First-principles data

r2SCAN+rVV10 predicts that a 5-atom Rh cluster on θ-TaN(0001), with a full layer of NH in the places of the next N (unreacted with the surface) (remark: this method missed its lab check; a lower flat form between the capping groups may have been missed; the program warned about an electronic state; the slab's magnetism may be an artefact; an idealized termination) has an energy of the heaped or upright form less the flat-lying form of -2.54 eV.
PBE0-D3(BJ)/SMD//B3LYP-D4 gives the aqueous cleavage of the Si-H bond of Si(SiH3)3-H (a cluster model of silicon) by HF with acetic acid (3 further explicit waters, etchant at 1 mol/L, its parts already together, direct path with no adduct) (remark: this method missed its lab check; the change with temperature is unreliable) a log10 of the Eyring rate per bond in s⁻¹ (80 °C, 1 mol/L of preassociated etchant) of -1.8.
HSE06 on r2SCAN geometries predicts that an O atom (bonded to 2 In, 1 Ga and 1 Zn; 3.47 Å from the defect) at interstitial H (charge +1; as a hydroxyl; nearest metals Ga at 2.4 Å, Ga at 2.7 Å, Zn at 2.7 Å, Ga at 2.8 Å and Ga at 3.2 Å) in amorphous InGaZnO4 (remark: such values missed their lab check; a learned potential made the glass; includes a lasting rearrangement of the glass; the sign means little, as η is near 1) has a quadrupole coupling C_Q of ¹⁷O of 4.19 MHz.
HISS + transition-state theory with r2SCAN prefactors predicts that amorphous indium gallium zinc oxide (In:Ga:Zn = 1:3:2 in atomic ratio) with interstitial hydrogen (168-atom model no. 2) (remark: a learned potential made the glass; the activation energy is too high, to judge by measurements) has an activation energy of the defect's diffusivity (charge +1, 100 to 400 °C) of 1.40 eV and a log10 of the diffusivity's Arrhenius prefactor in cm²/s (charge +1, 100 to 400 °C) of -0.7.
r2SCAN meta-GGA gives Zn substituting for Al at the Σ3 (112)[1-10] symmetric tilt grain boundary in CsCl-type NiAl (substituting for Al 1.3 Å from the boundary plane, one solute atom per 0.80 nm²) (remark: not checked against measurements) a segregation energy from a substitutional site in bulk NiAl (negative if bound) of -0.19 eV.
r2SCAN-D4//ωB97X-D3(BJ) gives the gas-phase dissociation Si(OMe)3 → Si(OMe)2 + OCH3 (remark: not checked against measurements) a bond dissociation energy at 0 K of 2.88 eV.
HSE06 on r2SCAN geometries predicts that an O atom (bonded to 1 Ga and 3 Zn at 1.90 to 2.03 Å) in amorphous Ga-Zn-O with Ga:Zn = 1:5 (defect-free, melt-quenched sample 2) (remark: such values missed their lab check; a learned potential made the glass) has a quadrupole coupling C_Q of ¹⁷O of -2.98 MHz.
PBE0-D3(BJ)//ωB97X-D3(BJ) gives the gas-phase dissociation InH3(PMe3) → InH3 + PMe3 (remark: not checked against measurements) a bond dissociation energy at 0 K of 0.94 eV.